Formula, Space group, System, Theory, Remark, Result
cubic Cu, "Fm-3m, cubic", "atomic silicon adsorbed on the (111) surface, unreconstructed (557) vicinal, 12.4 Å wide terraces bounded by close-packed A steps (square microfacets), Si in mid-terrace hcp hollows with 3 bonds to terrace Cu, adsorbates 7.6 Å apart parallel to the steps", r²SCAN+rVV10 on rescaled PBEsol geometries, not checked against measurements, ΔE vs. lowest-energy terrace site 0.03 eV
"hydroxylated wurtzite ZnO(0001), with 5.6 bridging OH per nm²", -, "adsorbed product of the step O-ZnEt* + H2O2 → O-Zn(OEt)* + H2O (earlier: ZnEt2 binds at O-H and loses Et as C2H6), coverage 0.92 per nm²", r²SCAN on r²SCAN+rVV10 geometries, the slab has an unscreened polarization field; the product may have lower forms, adsorption-induced vacuum level shift ΔE_vac (relative to the surface without adsorbate) 1.39 eV
C, Fd-3m, "O on C's site next to S on C's site, charge +1, spin 1/2, about Cs symmetry, nucleus: C with 3 C at 1.48 to 1.50 Å, with the most spin", HSE06, -, A_iso(¹³C) 175 MHz; ¹³C anisotropic hyperfine parameter b (A∥ = a + 2b) 76.9 MHz; local spin population from Voronoi analysis 0.659 electrons; atomic s spin population ρs (PAW sphere) 0.038 electrons; p-orbital spin population in the atom's PAW sphere 0.420 electrons
reaction Sc(Me-amd)3* → Sc(Me-amd)2* + Me-amd* on Al/Sc-terminated Al3Sc(111) precovered with 10.3 Sc per nm², -, "2.03 nm² cell, Me-amd: N,N'-dimethylacetamidinate", harmonic transition-state theory on r²SCAN+rVV10//rev-vdW-DF2, "the same calculation in rev-vdW-DF2 missed its lab check on clean surfaces' barriers; the surface itself rearranges; may include the slab's own magnetism; the program warned about an electronic state; may be too fast, as any rise to the separated fragments isn't counted", log10 k_fwd (s⁻¹) at 200 °C 10.4; log10 k_fwd (s⁻¹) at 300 °C 10.8; log10 k_fwd (s⁻¹) at 400 °C 11.1; log10 of the reaction probability per incident gas molecule at 300 °C 0.0
hexagonal CSi, "P63mc, hexagonal", "Ge substituting for Si at an a-type threading edge dislocation (TED), 4H stacking, [0001] line with b = 1/3⟨11-20⟩, glide on (1-100), lowest-energy reconstruction found for the core, single defect per 10.1 Å length of dislocation", HSE06 on r²SCAN geometries, the same calculation in r2SCAN missed its lab check in Si; may not be converged with the cell's size; a better reconstructed core would probably bind less, binding energy to the dislocation (positive = attractive) at a Fermi level 0.97 eV above the VBM 0.68 eV; binding energy to the dislocation (positive = attractive) at a Fermi level 1.89 eV above the VBM 0.88 eV
gas-phase ligand exchange Ru(CH3)Cp(CO)2 + AlCl3 → Ru(CH3)Cl(CO)2 + AlCpCl2, -, -, ωB97M-V//ωB97X-D3(BJ), not checked against measurements, molar reaction enthalpy ΔrH at T = 298 K 175.9 kJ mol⁻¹; Gibbs free energy of reaction at 100 °C and 1 bar 158.5 kJ mol⁻¹; Gibbs free energy of reaction at 200 °C and 1 bar 154.1 kJ mol⁻¹; Gibbs free energy of reaction at 300 °C and 1 bar 149.7 kJ mol⁻¹; Gibbs free energy of reaction at 400 °C and 1 bar 145.3 kJ mol⁻¹
"H/Ge(001)-(2×1), H-covered everywhere but the reaction site", -, "reaction GeH3SiH3(g) → GeH2SiH3* + H* (dissociative adsorption) at the two atoms of one dimer (bare Ge and bare Ge), 2.56 nm² surface cell", r²SCAN+rVV10, -, "TS distance between the two Ge atoms that become bonded 3.01 Å; R(H-Ge) in the transition-state geometry, new bond 1.66 Å; TS bond length of the Ge–H bond that is cleaved 1.85 Å; νi(TS), lower bound 202 cm-1"
chlorine transfer from ScCl3* to the Sc/Si-terminated ScSi(010) surface (c < a < b axis convention) to give ScCl2* and Cl*, -, -, r²SCAN+rVV10//rev-vdW-DF2, the same calculation in rev-vdW-DF2 missed its lab check, activation energy from the adsorbed reactant 0.75 eV; apparent activation energy relative to the gas-phase reactant -3.47 eV
amorphous Ga-Zn oxide (Ga:Zn = 1:1), -, "Ga atom (bonded to 4 O; 2.36 Å from the defect) at interstitial H (charge -1; as a hydroxyl; nearest metals Ga at 2.4 Å, Zn at 2.5 Å, Zn at 2.5 Å, Ga at 2.8 Å and Ga at 3.0 Å)", HSE06 on r²SCAN geometries, such values missed their lab check; a learned potential made the glass; metals trap two of the electrons, nuclear quadrupole coupling constant C_Q of ⁷¹Ga -20.5 MHz
near-interface oxygen interstitial in a-HfO2/ML-MoS2, -, "0.1 Å into the monolayer MoS2 from interface 2, bonded to 3 Hf at charge +2, bonded to 3 Hf at charge -2", TASK, one site in one model; a metastable level in HSE06; the defect moves or rebonds away from this site; its depth differs with its charge; the same calculation in HSE06 missed its lab check, "Fermi level at the -1/-2 charge-state crossover, relative to the monolayer MoS2 VBM 1.05 eV"
Ir(hfac)(CO)2 adsorbed on Ir(211) precovered with 7.7 NH per nm², -, "1.82 nm² cell, hfac: hexafluoroacetylacetonate", rev-vdW-DF2, an adsorbed state may be short-lived; it may split as it lands, "shortest bond between an Ir atom of the adsorbate and an Ir atom of the surface 2.74 Å; minimum adsorbate–surface C–Ir distance 1.94 Å; r_max(Ir–C), adsorbate-internal bonds 2.08 Å; r_max(C–O), adsorbate-internal bonds 1.28 Å; r_max(Ir–O), adsorbate-internal bonds 2.10 Å; r_max(C–C), adsorbate-internal bonds 1.53 Å"
"In-Ga-Zn oxide (amorphous, 1:3:6 metal atomic ratio)", -, "Ga atom (neighbours O at 1.81, 1.84, 1.87 and 1.87 Å; nearest metal Zn at 2.84 Å; 4.39 Å from the defect) at an O vacancy holding one H (charge 0; as H on metal; the missing O was bonded to 1 In, 1 Ga and 1 Zn; nearest metals Ga at 2.1 Å, Zn at 2.2 Å, In at 2.2 Å, Zn at 3.3 Å and Zn at 3.5 Å)", r2SCAN, a learned potential made the glass; it may ionize in a larger cell; this form is never the stable one in HSE06, s contribution to the local spin moment in the PAW sphere 0.004 electrons; p-orbital spin population in the atom's PAW sphere 0.003 electrons; on-site d spin population (PAW sphere) 0.001 electrons